DFT results

interstitial hydrogen in amorphous indium gallium zinc oxide (In:Ga:Zn = 3:1:1), 168-atom sample no. 3 by r2SCAN + transition-state theory (remark: a learned potential made the glass; the activation energy is too high, to judge by measurements; corrected for the glass's own relaxation) -> lg(D / cm² s⁻¹) at 100 °C for q = +1 -16.8, lg(D / cm² s⁻¹) at 200 °C for q = +1 -13.6, lg(D / cm² s⁻¹) at 300 °C for q = +1 -11.5, lg(D / cm² s⁻¹) at 400 °C for q = +1 -10.0
an O vacancy in amorphous In-Ga-Zn oxide (In:Ga:Zn = 1:2:1), 171-atom sample no. 7 by HSE06 + transition-state theory with r2SCAN prefactors (remark: a learned potential made the glass; not checked against measurements) -> log10 D (cm²/s) at 100 °C, EF at the CBM, with trapping in charge state 0 -25.7, log10 D (cm²/s) at 200 °C, EF at the CBM, with trapping in charge state 0 -20.6, log10 D (cm²/s) at 300 °C, EF at the CBM, with trapping in charge state 0 -17.4, log10 D (cm²/s) at 400 °C, EF at the CBM, with trapping in charge state 0 -15.1
interstitial H in amorphous Ga-Zn oxide (Ga:Zn = 1:5), 150-atom sample no. 4 by HISS + transition-state theory with r2SCAN prefactors (remark: a learned potential made the glass; the activation energy is too high, to judge by measurements) -> lg(D / cm² s⁻¹) at 100 °C for q = +1 -15.8, lg(D / cm² s⁻¹) at 200 °C for q = +1 -12.8, lg(D / cm² s⁻¹) at 300 °C for q = +1 -10.8, lg(D / cm² s⁻¹) at 400 °C for q = +1 -9.5
H_i in low-density a-InGaZnO4 (ρ = 5.53 g/cm³), 168-atom sample no. 2 by DD-PBE0 + transition-state theory with r2SCAN prefactors (remark: a learned potential made the glass; the activation energy is too high, to judge by measurements; the highest saddle's energy is only estimated) -> lg(D / cm² s⁻¹) at 100 °C for q = +1 -19.5, lg(D / cm² s⁻¹) at 200 °C for q = +1 -15.5, lg(D / cm² s⁻¹) at 300 °C for q = +1 -13.0, lg(D / cm² s⁻¹) at 400 °C for q = +1 -11.3
O-site vacancy in 5:1 Ga:Zn amorphous oxide (cation atomic ratio), 174-atom sample no. 6 by HISS + transition-state theory with r2SCAN prefactors (remark: a learned potential made the glass; not checked against measurements) -> lg(D / cm² s⁻¹) at 100 °C for q = +2 -25.9, lg(D / cm² s⁻¹) at 200 °C for q = +2 -20.5, lg(D / cm² s⁻¹) at 300 °C for q = +2 -16.9, lg(D / cm² s⁻¹) at 400 °C for q = +2 -14.5
interstitial H in amorphous In-Ga oxide (In:Ga = 1:2), 180-atom sample no. 1 by HSE06 + transition-state theory with r2SCAN prefactors (remark: a learned potential made the glass; the activation energy is too high, to judge by measurements) -> log10 D (cm²/s) at 100 °C, EF at the CBM, with trapping in charge state -1 -20.5, log10 D (cm²/s) at 200 °C, EF at the CBM, with trapping in charge state -1 -16.4, log10 D (cm²/s) at 300 °C, EF at the CBM, with trapping in charge state -1 -13.7, log10 D (cm²/s) at 400 °C, EF at the CBM, with trapping in charge state -1 -11.9
interstitial hydrogen in amorphous indium gallium zinc oxide (In:Ga:Zn = 1:4:1), 174-atom sample no. 6 by DD-PBE0 + transition-state theory with r2SCAN prefactors (remark: a learned potential made the glass; the activation energy is too high, to judge by measurements) -> log10 D (cm²/s) at 100 °C, EF at the CBM, with trapping in charge state -1 -32.1, log10 D (cm²/s) at 200 °C, EF at the CBM, with trapping in charge state -1 -25.5, log10 D (cm²/s) at 300 °C, EF at the CBM, with trapping in charge state -1 -21.1, log10 D (cm²/s) at 400 °C, EF at the CBM, with trapping in charge state -1 -18.1
V_O in a-In-Ga-Zn-O (In:Ga:Zn = 1:3:6), 154-atom sample no. 4 by r2SCAN + transition-state theory (remark: a learned potential made the glass; not checked against measurements; corrected for the glass's own relaxation) -> lg(D / cm² s⁻¹) at 100 °C for q = +2 -15.2, lg(D / cm² s⁻¹) at 200 °C for q = +2 -12.2, lg(D / cm² s⁻¹) at 300 °C for q = +2 -10.2, lg(D / cm² s⁻¹) at 400 °C for q = +2 -8.9